Calculations on ordered SnSe$_{0.5}$S$_{1.5}$ (R$\bar{3}$m) with DFT (LDA) (remark: doubtful: it includes the strain energy of another functional's geometry) yield an excess enthalpy over a mechanical mixture of Fd$\bar{3}$m SnS$_{2}$ and Fd$\bar{3}$m SnSe$_{2}$ of 1.141 meV/atom.
With PW91, we obtain for ordered SnSe$_{1.5}$S$_{0.5}$ (R$\bar{3}$m) (remark: doubtful: it includes the strain energy of another functional's geometry) an excess enthalpy over a mechanical mixture of Fd$\bar{3}$m SnS$_{2}$ and Fd$\bar{3}$m SnSe$_{2}$ of 2.383 meV/atom.